DFT results

scandium(III) telluride (Sc2Te3) (space group R-3m), 2D sheet, 2-layer-thick film by PBE+D3(BJ) (remark: doubtful: the gap is so narrow that the bands may be inverted) => harmonic average of the effective mass of holes over crystal directions 0.159 mₑ
Al5PAs3Sb (space group Cm) by r²SCAN => harmonic average of the effective mass of holes over crystal directions 0.345 mₑ
arsenic tritelluride (As2Te3) (space group C2/m) by r2SCAN+D3(BJ) (remark: doubtful: the gap is so narrow that the bands may be inverted) => harmonic average of the effective mass of holes over crystal directions 0.111 mₑ [observed: hole mass 0.5 m_e]
ordered Hf0.5Zr0.5O2 (space group P2_1) by PBE (remark: doubtful) => harmonic average of the effective mass of holes over crystal directions 2.362 mₑ
ScGaY2N4 (space group Pm) by PBEsol => harmonic average of the effective mass of holes over crystal directions 1.040 mₑ, Voigt–Reuss–Hill shear modulus 39.67 GPa, E_VRH 107.5 GPa, highest Gamma-point phonon wavenumber of the calculated cell 649.0 cm-1, Poisson's ratio from the Hill-averaged bulk and shear moduli 0.355, longitudinal wave speed c_L in a polycrystal 6.047 km/s
GeN2OSi (space group Cm) by PBE (remark: doubtful) => harmonic average of the effective mass of holes over crystal directions 2.774 mₑ
rhombohedral tungsten disulfide, 2D sheet, layer count 1 by GLLB-SC => harmonic average of the effective mass of holes over crystal directions 0.410 mₑ
AlIn5Ga2Te3Se5 (space group Pm) by LDA (remark: doubtful: the gap is so narrow that the bands may be inverted) => harmonic average of the effective mass of holes over crystal directions 0.121 mₑ
Mg2SnSiP4 (space group I-4) by GLLB-SC => harmonic average of the effective mass of holes over crystal directions 0.413 mₑ
HfZrS2Se2 (space group Cm), sheet, 2 layers by PBE+D3(BJ) => harmonic average of the effective mass of holes over crystal directions 0.209 mₑ
lead(II) iodide (PbI2) (space group Cmce), 2D sheet, 3-layer-thick film by rSCAN => harmonic average of the effective mass of holes over crystal directions 0.986 mₑ
ordered K1.5Na0.5TeO3 (space group P-3) by SCAN => harmonic average of the effective mass of holes over crystal directions 2.032 mₑ, energy relative to the composition-weighted average of K2TeO3 and Na2TeO3 in their P-3 forms 10.10 meV/atom
brucite (H2MgO2), 2D sheet, 5-layer-thick film by PBE+D3(BJ) => harmonic average of the effective mass of holes over crystal directions 1.026 mₑ
zinc metasilicate (ZnSiO3) (space group R32) by PBE (remark: doubtful) => harmonic average of the effective mass of holes over crystal directions 1.329 mₑ
Ge2S5Sc2 (space group P-3m1) by LDA => harmonic average of the effective mass of holes over crystal directions 0.603 mₑ
IrSSb (space group Pmn2_1) by LAK => harmonic average of the effective mass of holes over crystal directions 0.475 mₑ